Computed values

isolated neutral Al–Ir diatomic system, lowest electronic state found, positive if the Ir end is positive by scalar-relativistic r2SCAN => dipole moment (1.2 Å apart) 0.91 D, dipole moment (1.3 Å apart) 0.38 D, dipole moment (1.4 Å apart) -0.28 D, dipole moment (1.5 Å apart) -0.89 D, dipole moment (1.6 Å apart) -0.68 D, dipole moment (1.8 Å apart) -0.50 D
an isolated pair of neutral Fe and La atoms, lowest electronic state found, head-on collision, by centre-of-mass energy by scalar-relativistic LDA (remark: not checked against measurements) => distance of closest approach (at 1 eV) 1.522 Å, distance of closest approach (at 3 eV) 1.485 Å, distance of closest approach (at 10 eV) 1.393 Å, distance of closest approach (at 30 eV) 1.248 Å, distance of closest approach (at 100 eV) 1.043 Å, distance of closest approach (at 300 eV) 0.844 Å
gas-phase protolysis CoCp2 + HCOOH → Co(HCOO)Cp + CpH by ωB97M-V//ωB97X-D3(BJ) (remark: this method missed its lab check on activation energies; part of the path wasn't followed, so the barrier may be higher) => activation enthalpy at 298 K (from separated reactants, quartet path) 51.3 kJ/mol
the gas-phase dissociative ionization e⁻ + IrCl3(OH) → IrCl2(OH)⁺ + Cl + 2 e⁻ by CCSD(T)//ωB97X-D3(BJ) (remark: not checked against measurements) => thermochemical threshold energy at 0 K 11.42 eV
Cl in fcc Rh (at the Σ3 (112)[1-10] STGB), substituting for Rh, 1.41 solute atoms per nm² by PBEsol + Landauer transport (remark: the same calculation in r2SCAN missed its lab check on pure metals' clean boundaries; may not be converged) => specific resistance added to the clean boundary's 0.049 fΩ m², specific resistance 0.434 fΩ m², mean electron reflection probability 49.9 %, Landauer conductance per area 1.150 ×10¹⁵ S/m²
m-HfO2, Se_O, on the O site with 4 Hf neighbours at a mean 2.20 Å, net spin 0 μB at charge +4 and 1 μB at charge +3, in a metastable form at charge +3 by DD-r2SCAN (remark: it has rearranged away from the named sites; one charge is never the lowest (negative U); an unsure charge correction; such values missed their lab check) => relaxation energy (charge +4, from the geometry of charge +3) 2.24 eV, Huang Rhys factor (charge +4, from the geometry of charge +3) 53, effective phonon energy (charge +4, along the +4/+3 configuration coordinate) 39 meV, relaxation energy (charge +3, from the geometry of charge +4) 2.08 eV, Huang Rhys factor (charge +3, from the geometry of charge +4) 70, effective phonon energy (charge +3, along the +4/+3 configuration coordinate) 27 meV
clean Ru(0001), loss peak (mostly the C-H stretch of CH2 bonded to C and three Ru; the higher in wavenumber of 2 such) in the infrared difference spectrum (after less before, reacting groups only, field normal to the surface, 20 cm-1 line width) of the step Et* + H* → C2H6 (earlier: C2H6 dissociates at a bond to H), 1.0 nm² cell by r2SCAN+rVV10 (remark: such values missed their lab check in r2SCAN+rVV10; the product may have lower forms) => harmonic wavenumber 2403 cm-1
gaseous TiF4, name: titanium tetrafluoride by binary-encounter-Bethe (BEB) theory on Hartree-Fock orbitals with an ωB97M-V threshold (remark: not checked against measurements; Hartree-Fock's electronic state may differ from DFT's) => total electron-impact ionization cross section at 500 eV 4.20 Å², total electron-impact ionization cross section at 1000 eV 2.71 Å²